Within DD-RSH-CAM, a Ga substitutional on Hf in ordered Hf$_{0.5}$Zr$_{0.5}$O$_{2}$ (P$\bar{1}$) (an ordered alloy) (remark: this charge state isn't settled) is found to have a nearest-neighbour distance d$_{NN}$ of Ga (neighbour: O), charge +1 of 1.90 Å, an off-center distance of the Ga dopant, charge state +1 of 0.18 Å, a nearest-neighbour distance d$_{NN}$ of Ga (neighbour: O), charge -1 of 1.92 Å, an off-center distance of the Ga dopant, charge state -1 of 0.18 Å, a nearest-neighbour distance d$_{NN}$ of Ga (neighbour: O), charge -2 of 1.90 Å and an off-center distance of the Ga dopant, charge state -2 of 0.35 Å.